{"formula": "monoclinic Sr4CaAg2", "sg": "P2_1/m, no. 11", "xc": "DFT (r2SCAN)", "principal EFG component V_zz at the Ca site [×10²¹ V/m²]": -0.81, "Ca-site field-gradient asymmetry parameter": 0.60, "magnitude of e²qQ/h at the Ca site [MHz]": 0.802, "Ca NQR frequency ν_NQR (highest line) [MHz]": 0.165}